| compound | space group | method | remark | magnetization M [μB/atom] |
|---|---|---|---|---|
| HfZnP | P3 | r2SCAN+rVV10 | - | 0.00 |
| SrCrCoPdP3 | Pbcm | DFT-r2SCAN | the magnetic order is undecided | 0.39 |
| Na3HfWO5 | C2/m | r2SCAN+U | - | 0.00 |
| RbKO | R-3m | DFT-r2SCAN | - | 0.00 |
| CrSnSeO4 | P-1 | r2SCAN+U+rVV10 | - | 0.00 |
| NbFeNiAs | Cmcm | r2SCAN+rVV10 | the magnetic order is undecided | 0.82 |
| AlGe | P2/c | DFT-r2SCAN | - | 0.00 |
| Sc2MgGeP4 | P3m1 | r2SCAN+rVV10 | - | 0.00 |
| titanium dioxide | I-42d | DFT-r2SCAN | - | 0.00 |
| CsFeSiO4 | F-43m | r2SCAN+U | - | 0.00 |
| ZrSi2N4 | Cmce | DFT-r2SCAN | - | 0.00 |
| CrIr2 | Cmcm | DFT-r2SCAN | - | 0.17 |
| CaIrO4 | P2/c | DFT-r2SCAN | - | 0.00 |
| Be4SnS4 | Cm | r2SCAN+rVV10 | - | 0.00 |
| CaMgMn2Ge2 | P4mm | DFT-r2SCAN | - | 0.00 |
| CaV4CoInSi | I4/mmm | DFT-r2SCAN | the magnetic order is undecided | 0.01 |
| RuSi3 | P1 | DFT-r2SCAN | - | 0.00 |
| ZnV3O6 | Pc | r2SCAN+U | - | 0.50 |
| Cu2ZnSnO4 | Pbcn | r2SCAN+rVV10 | - | 0.00 |
| Sr4NiRuO8 | Cmmm | DFT-r2SCAN | the magnetic order is undecided | 0.29 |
| Bi4O5S | Pcc2 | r2SCAN+rVV10 | - | 0.00 |
| CaMg12V5O18 | Cm | r2SCAN+U | - | 0.00 |
| Au6AlP3 | P-1 | r2SCAN+rVV10 | - | 0.00 |
| Ag4CoS3 | I4/mmm | r2SCAN+rVV10 | - | 0.00 |
| TiIrO4 | Cmmm | DFT-r2SCAN | the magnetic order is undecided | 0.01 |
| Ni3AgAs3 | P2_1/m | r2SCAN+rVV10 | - | 0.00 |
| MnTcF6 | Pmn2_1 | r2SCAN+U | - | 0.00 |
| LaSc2NbS6 | P21/c | r2SCAN+rVV10 | - | 0.00 |
| K3MgHf2Ti2Te10 | P-1 | DFT-r2SCAN | the magnetic order is undecided | 0.06 |
| olivine-type magnesium thioaluminate | - | r2SCANh | - | 0.00 |
| NbVO4F2 | P3_221 | r2SCAN+rVV10 | - | 0.00 |
| Ag2HfIrO5 | C2/m | DFT-r2SCAN | the magnetic order is undecided | 0.00 |